DFT results

## tetragonal Mn₂TaGa in P4/mmm
r2SCAN results
abs. cross section per particle volume (small sphere in water, 400–700 nm): 9.6 μm²/μm³
abs. cross section per particle volume (small sphere in water, 700–1350 nm): 3.7 μm²/μm³